Calculated properties

Q: What does LAK + Landauer transport give for aluminum substituted on the Cu sublattice at the symmetric (101)[010] tilt grain boundary in θ-CuAl₂ (1.08 solute atoms per nm²) (remark: the same calculation in r2SCAN missed its lab check on pure metals' clean boundaries; a lower structure of the clean boundary exists; the solute hardly binds there; the solute's site lies off the boundary plane; may not be converged)?
A: The specific resistance added to the clean boundary's is 0.039 fΩ m², the specific resistance is 0.716 fΩ m², the mean electron reflection probability is 40.7 % and the Landauer conductance per area is 0.5678 ×10¹⁵ S/m².

Task: estimate the r²SCAN + Landauer transport result for sulfur on the Al sublattice at the Σ3 (111)[11̄0] symmetric tilt grain boundary in RuAl with the CsCl structure (1.62 solute atoms per nm²) (remark: this method missed its lab check on pure metals' clean boundaries; may not be converged).
Answer: specific resistance added to the clean boundary's -0.1 fΩ m², specific resistance 1.41 fΩ m², mean electron reflection probability 66.2 % and Landauer conductance per area 0.4698 ×10¹⁵ S/m²

Task: estimate the LAK + Landauer transport result for W at the Σ7 (321)[-111] symmetric tilt grain boundary in bcc Mo (substituting for Mo, 2.69 solute atoms per nm²) (remark: the same calculation in r2SCAN missed its lab check on pure metals' clean boundaries; the solute hardly binds there; the solute's site lies off the boundary plane; may not be converged).
Answer: specific resistance added to the clean boundary's 0.028 fΩ m², specific resistance 0.830 fΩ m², mean electron reflection probability 48.7 % and Landauer conductance per area 0.5869 ×10¹⁵ S/m²

Task: estimate the LAK + Landauer transport result for C at the (112̄3)[11̄00] symmetric tilt grain boundary in hcp Ru (interstitial, 1.21 solute atoms per nm²) (remark: the same calculation in r2SCAN missed its lab check on pure metals' clean boundaries; may not be converged).
Answer: specific resistance added to the clean boundary's -0.035 fΩ m², specific resistance 0.621 fΩ m², mean electron reflection probability 52.1 % and Landauer conductance per area 0.8381 ×10¹⁵ S/m²

Q: What does PBEsol + Landauer transport give for substitutional W on Sc sites at the Σ5 (210)[001] STGB in L1₂ Al₃Sc (0.89 solute atoms per nm²) (remark: the same calculation in r2SCAN missed its lab check on pure metals' clean boundaries; may not be converged)?
A: The specific resistance added to the clean boundary's is 0.14 fΩ m², the specific resistance is 1.62 fΩ m², the mean electron reflection probability is 48.4 % and the Landauer conductance per area is 0.2985 ×10¹⁵ S/m².

Q: What does r²SCAN + Landauer transport give for the MnP-type NiSi (2 3̄ 5)/(1̄ 0 1̄) asymmetric 104° grain boundary doped with interstitial carbon (site ranked 76 of 147 from the most stable by a learned potential, 0.79 solute atoms per nm²) (remark: this method missed its lab check on pure metals' clean boundaries; may depend on the cell's size; may not be converged)?
A: The specific resistance added to the clean boundary's is 0.17 fΩ m², the specific resistance is 2.11 fΩ m², the mean electron reflection probability (incident from the (2 -3 5) grain) is 54.1 %, the mean electron reflection probability (incident from the (-1 0 -1) grain) is 57.5 % and the Landauer conductance per area is 0.2648 ×10¹⁵ S/m².

Q: What does LAK + Landauer transport give for Si at the Σ9 (221)[1-10] symmetric tilt grain boundary in fcc Rh (substituting for Rh, 1.15 solute atoms per nm²) (remark: the same calculation in r2SCAN missed its lab check on pure metals' clean boundaries; may not be converged)?
A: The specific resistance added to the clean boundary's is 0.037 fΩ m², the specific resistance is 0.434 fΩ m², the mean electron reflection probability is 49.7 % and the Landauer conductance per area is 1.144 ×10¹⁵ S/m².

Q: What does LAK + Landauer transport give for Ni-site Al in the Σ5 (310)/[001] symmetric tilt GB of NiAl with the CsCl structure (3.86 solute atoms per nm²) (remark: the same calculation in r2SCAN missed its lab check on pure metals' clean boundaries; the solute changed the boundary's structure; may not be converged)?
A: The specific resistance added to the clean boundary's is 0.279 fΩ m², the specific resistance is 0.874 fΩ m², the mean electron reflection probability is 46.6 % and the Landauer conductance per area is 0.5330 ×10¹⁵ S/m².

Q: What does PBEsol + Landauer transport give for the sulfur-containing Σ = 3 (111)[11̄0] symmetrical tilt (coherent twin) boundary in face-centred cubic Cu (substituting for Cu, 6.02 solute atoms per nm²) (remark: the same calculation in r2SCAN missed its lab check on pure metals' clean boundaries; the solute hardly binds there; the solute's site lies off the boundary plane; may not be converged)?
A: The specific resistance added to the clean boundary's is 0.475 fΩ m², the specific resistance is 0.501 fΩ m², the mean electron reflection probability is 35.9 % and the Landauer conductance per area is 0.7156 ×10¹⁵ S/m².

Q: What does PBEsol + Landauer transport give for Ti substituting for Si at the (131) twin boundary in C54 TiSi2 (1.37 solute atoms per nm², with a the shortest axis and c the longest) (remark: the same calculation in r2SCAN missed its lab check on pure metals' clean boundaries; may not be converged)?
A: The specific resistance added to the clean boundary's is -0.030 fΩ m², the specific resistance is 1.89 fΩ m², the mean electron reflection probability is 54.1 % and the Landauer conductance per area is 0.2858 ×10¹⁵ S/m².

Q: What does LAK + Landauer transport give for B at the Σ7(321)[1̄11] symmetric tilt GB in bcc W (interstitial, 2.66 solute atoms per nm²) (remark: the same calculation in r2SCAN missed its lab check on pure metals' clean boundaries; the solute changed the boundary's structure; may not be converged)?
A: The specific resistance added to the clean boundary's is 0.23 fΩ m², the specific resistance is 1.60 fΩ m², the mean electron reflection probability is 53.7 % and the Landauer conductance per area is 0.3354 ×10¹⁵ S/m².

Q: What does LDA + Landauer transport give for Mn solutes at the symmetric Σ11 (113)[11̄0] tilt boundary in fcc Ir (substituting for Ir, 2.72 solute atoms per nm²) (remark: the same calculation in r2SCAN missed its lab check on pure metals' clean boundaries; what a magnetic solute adds depends strongly on the functional; may not be converged)?
A: The specific resistance added to the clean boundary's is 0.076 fΩ m², the specific resistance is 0.352 fΩ m², the mean electron reflection probability is 42.0 % and the Landauer conductance per area is 1.193 ×10¹⁵ S/m².

Q: What does LDA + Landauer transport give for substitutional Mn on the Si site at the (112)[11̄0] symmetric tilt grain boundary of C11b MoSi₂ (1.22 solute atoms per nm²) (remark: the same calculation in r2SCAN missed its lab check on pure metals' clean boundaries; the functionals differ widely on the added resistance; what a magnetic solute adds depends strongly on the functional; the functionals differ on the solute's moment; may not be converged; sensitive to the cell, as the crystal has few channels)?
A: The specific resistance added to the clean boundary's is 5 fΩ m², the specific resistance is 18.7 fΩ m², the mean electron reflection probability is 73.1 % and the Landauer conductance per area is 0.03906 ×10¹⁵ S/m².

Q: What does r²SCAN + Landauer transport give for Si at the Σ3(112)[11̄0] symmetric tilt GB in fcc Al (substituting for Al, 2.56 solute atoms per nm²) (remark: this method missed its lab check on pure metals' clean boundaries; the solute changed the boundary's structure; may not be converged)?
A: The specific resistance added to the clean boundary's is -0.016 fΩ m², the specific resistance is 0.323 fΩ m², the mean electron reflection probability is 31.4 % and the Landauer conductance per area is 0.9711 ×10¹⁵ S/m².